Calculated properties

amorphous In-Zn oxide (In:Zn = 1:5), O atom (of a hydroxyl; neighbours Zn at 1.95 Å (which has 4 O), Zn at 2.07 Å (4 O), Zn at 2.17 Å (4 O); H at 1.011 Å; 1.01 Å from the defect) at interstitial H (charge +1; as a hydroxyl; nearest metals Zn at 2.3 Å, Zn at 2.4 Å, Zn at 2.8 Å, Zn at 2.8 Å and Zn at 2.8 Å) | r2SCAN ΔSCF (remark: a learned potential made the glass; without the cell's charged background, about 0.2 eV higher per unit of positive charge) | core-level O 1s binding-energy shift (relative to its element's mean in the defect-free film) 1.35 eV
amorphous Al2O3 on amorphous In3GaZn2O8, O atom (bonded to 3 Al at 1.73 to 2.04 Å; 5.0 Å from the defect's centre; 4.3 Å into the amorphous Al2O3 from the interface) at an O vacancy (charge 0; 0.4 Å into the amorphous Al2O3 from the interface) in a stack | PBEsol ΔSCF on HSE06 geometries (remark: atoms' shifts narrowly missed their lab check; one small model of the interface) | core-level O 1s binding-energy shift (relative to the mean line inside the amorphous Al2O3 without the defect) -0.41 eV | initial-state part of the O 1s shift (relative to the mean line inside the amorphous Al2O3 without the defect) -0.28 eV | final-state (screening) part of the O 1s shift (relative to the mean line inside the amorphous Al2O3 without the defect) -0.13 eV
chlorine-passivated Ge(100)-2×1 surface with a single Cl on every dimer atom, O atom (in O4Ru; bonded to Ru) of reacted RuO4 (inserted into a surface bond), coverage 0.78 per nm² | HSE06 ΔSCF on r2SCAN+rVV10 geometries (remark: not checked against measurements; other products may be lower; less sure, as electrons probably drifted into a level that the hole pulls down) | core-level O 1s binding-energy shift (relative to O bonded to Ru in gaseous RuO4) -2.87 eV
hexagonal La2O3, F_O–Ge_La complex, charge 0, on the O site with 4 La at 2.37 to 2.45 Å, atom: O with 1 Ge at 2.06 Å and 5 La at 2.63 to 2.90 Å, 2.1 Å from the defect | HSE06 ΔSCF on r2SCAN geometries (remark: such values missed their lab check) | core-level O 1s binding-energy shift (relative to the same site in the perfect crystal) 0.62 eV | core-level O 1s binding-energy shift (relative to the mean over O's sites in the perfect crystal) 0.35 eV